First-principles data

According to rVV10, a (0001) film of BaSn3 (about 8 Å thick, with Pb for the outermost Sn) has an electron work function of 3.84 eV.
At the r2SCAN level, monoclinic Ta₂VO₆ (space group Cm, No. 8) shows a volumetric mass density of 8.113 g/cm³, an average nearest-neighbor distance of 1.952 Å, a lattice parameter a of 9.080 Å, a b of 6.740 Å, a length of lattice vector c of 7.421 Å and a lattice angle β of the conventional cell of 113.5 degrees.